DFT results

Task: estimate the DFT-r2SCAN result for KCuP [P-6m2].
Answer: magnetic moment 0.0 μB per atom